DFT results

tetragonal LiPbBi intermetallic [P4/nmm] by mBEEF => volume 25.9 Å³/atom